detailed balance with unit sticking on rev-vdW-DF2 gives CH3C(CH2)OH* on Rh(111) (remark: this method missed its lab check on binding energies) a log10 k_des(200 °C) in s⁻¹ of 3.9, a log10 k_des(300 °C) in s⁻¹ of 6.4 and a log10 k_des(400 °C) in s⁻¹ of 8.0.
detailed balance with unit sticking on RPBE//rev-vdW-DF2 gives AlHF2 adsorbed on Al-terminated Al3Ti(110) (remark: the same calculation in rev-vdW-DF2 missed its lab check on binding energies) a log10 k_des(200 °C) in s⁻¹ of 3.7, a log10 k_des(300 °C) in s⁻¹ of 6.0 and a log10 k_des(400 °C) in s⁻¹ of 7.6.
detailed balance with unit sticking on r2SCAN+rVV10//rev-vdW-DF2 gives I2(ads) on NiSi(111) with Ni/Si termination (remark: the same calculation in rev-vdW-DF2 missed its lab check on binding energies; some starts fell apart, so it may be short-lived) a log10 k_des(200 °C) in s⁻¹ of 4.7, a log10 k_des(300 °C) in s⁻¹ of 6.5 and a log10 k_des(400 °C) in s⁻¹ of 7.7.
detailed balance with unit sticking on RPBE//rev-vdW-DF2 gives the SiCl3F–MoSi2(110) adsorption system (tetragonal substrate, molybdenum/silicon surface termination) (remark: the same calculation in rev-vdW-DF2 missed its lab check on binding energies) a log10 k_des(200 °C) in s⁻¹ of 13.0, a log10 k_des(300 °C) in s⁻¹ of 13.5 and a log10 k_des(400 °C) in s⁻¹ of 13.9.
detailed balance with unit sticking on RPBE//rev-vdW-DF2 predicts that C2H2* on Mo(321) (remark: the same calculation in rev-vdW-DF2 missed its lab check on binding energies) has a log10 k_des(200 °C) in s⁻¹ of -16.2, a log10 k_des(300 °C) in s⁻¹ of -10.4 and a log10 k_des(400 °C) in s⁻¹ of -6.4.
detailed balance with unit sticking on rev-vdW-DF2 gives adsorbed NO on the Si termination of C49-TiSi2(021) (indexed with a < c < b) (remark: this method missed its lab check on binding energies; the surface itself rearranges) a log10 k_des(200 °C) in s⁻¹ of -11.5, a log10 k_des(300 °C) in s⁻¹ of -6.5 and a log10 k_des(400 °C) in s⁻¹ of -3.0.
detailed balance with unit sticking on rev-vdW-DF2 predicts that CH2CO* on Si-terminated CoSi2(111) (remark: this method missed its lab check on binding energies) has a log10 k_des(200 °C) in s⁻¹ of 0.8, a log10 k_des(300 °C) in s⁻¹ of 3.8 and a log10 k_des(400 °C) in s⁻¹ of 5.9.
detailed balance with unit sticking on r2SCAN+rVV10//rev-vdW-DF2 predicts that SiF(CH3)3* on Ru(0001) (remark: the same calculation in rev-vdW-DF2 missed its lab check on binding energies) has a log10 k_des(200 °C) in s⁻¹ of 9.2, a log10 k_des(300 °C) in s⁻¹ of 10.3 and a log10 k_des(400 °C) in s⁻¹ of 11.0.
detailed balance with unit sticking on optB88-vdW//rev-vdW-DF2 predicts that AlF* on Ir(111) (remark: the same calculation in rev-vdW-DF2 missed its lab check on binding energies) has a log10 k_des(200 °C) in s⁻¹ of -18.8, a log10 k_des(300 °C) in s⁻¹ of -12.8 and a log10 k_des(400 °C) in s⁻¹ of -8.6.
detailed balance with unit sticking on optB88-vdW//rev-vdW-DF2 predicts that HF(ads) on NiAl(110) with Al/Ni termination (remark: the same calculation in rev-vdW-DF2 missed its lab check on binding energies) has a log10 k_des(200 °C) in s⁻¹ of 11.6, a log10 k_des(300 °C) in s⁻¹ of 11.9 and a log10 k_des(400 °C) in s⁻¹ of 12.1.
detailed balance with unit sticking on optB88-vdW//rev-vdW-DF2 gives Co(Me-amd)2 adsorbed on Al/Co-terminated CoAl(110) (Me-amd: N,N'-dimethylacetamidinate) (remark: the same calculation in rev-vdW-DF2 missed its lab check on binding energies) a log10 k_des(200 °C) in s⁻¹ of -13.0, a log10 k_des(300 °C) in s⁻¹ of -6.4 and a log10 k_des(400 °C) in s⁻¹ of -1.9.
detailed balance with unit sticking on r2SCAN+rVV10//rev-vdW-DF2 gives cyclo[CH2CH2CH2CHCH] adsorbed on Si-terminated ZrSi2(021) (axes c < a < b) (remark: the same calculation in rev-vdW-DF2 missed its lab check on binding energies) a log10 k_des(200 °C) in s⁻¹ of 2.6, a log10 k_des(300 °C) in s⁻¹ of 5.3 and a log10 k_des(400 °C) in s⁻¹ of 7.2.
detailed balance with unit sticking on optB88-vdW//rev-vdW-DF2 predicts that Al(CH3CH(CH3)O)(N(CH3)2)2 adsorbed on Al-terminated γ-TiAl(110) (remark: the same calculation in rev-vdW-DF2 missed its lab check on binding energies) has a log10 k_des(200 °C) in s⁻¹ of -11.3, a log10 k_des(300 °C) in s⁻¹ of -5.6 and a log10 k_des(400 °C) in s⁻¹ of -1.6.
detailed balance with unit sticking on r2SCAN+rVV10//rev-vdW-DF2 gives Si2Cl6 adsorbed on Si-terminated PtSi(011) (axes b < a < c) (remark: the same calculation in rev-vdW-DF2 missed its lab check on binding energies) a log10 k_des(200 °C) in s⁻¹ of 11.5, a log10 k_des(300 °C) in s⁻¹ of 12.3 and a log10 k_des(400 °C) in s⁻¹ of 12.9.
detailed balance with unit sticking on RPBE//rev-vdW-DF2 predicts that atomic I adsorbed on Ni-terminated δ-Ni2Si(100) (axes b < a < c) (remark: the same calculation in rev-vdW-DF2 missed its lab check on binding energies) has a log10 k_des(200 °C) in s⁻¹ of -12.5, a log10 k_des(300 °C) in s⁻¹ of -7.8 and a log10 k_des(400 °C) in s⁻¹ of -4.6.
detailed balance with unit sticking on rev-vdW-DF2 predicts that Al(C2H5)Cl2* on Al-terminated Al3Ta(110) (remark: this method missed its lab check on binding energies) has a log10 k_des(200 °C) in s⁻¹ of -3.6, a log10 k_des(300 °C) in s⁻¹ of 0.1 and a log10 k_des(400 °C) in s⁻¹ of 2.7.